First-principles data

| Crystal | Space group | Functional | Volume [Å³/atom] |
|---|---|---|---|
| monoclinic TiTe3 | P21/m | rev-vdW-DF2 | 27 |
| monoclinic Sr2AgNbO6 | P21/c | DFT-r2SCAN | 13 |
| monoclinic K4Na2O3 | C2/m | DFT-HSE06 | 20 |
| monoclinic K2Ti6O12Se | C2/m | r2SCAN+rVV10 | 14 |